Computed values

With r2SCAN+rVV10//rev-vdW-DF2, we obtain for the reaction MoH2Cp2* → MoHCp2* + H* on Mo(110) precovered with 1.7 (Cp) per nm² (1.75 nm² of surface per periodic cell) (remark: the same calculation in rev-vdW-DF2 missed its lab check on clean surfaces' barriers; the clean surface's value is doubtful) a transition-state destabilisation relative to the clean surface, both energies referenced to the gas (positive = less stable) of 0.45 eV.
With optB88-vdW//rev-vdW-DF2, we obtain for the reaction Ru(C6H6)(chd)* → Ru(C6H6)* + chd* on Ru(0001) precovered with 7.5 H per nm² (1.59 nm² cell, chd: 1,3-cyclohexadiene) (remark: the same calculation in rev-vdW-DF2 missed its lab check on clean surfaces' barriers; the clean surface's value is doubtful; only an estimate, as no saddle converged; it binds differently on the clean surface) a transition-state destabilisation relative to the clean surface, both energies referenced to the gas (positive = less stable) of 1.85 eV.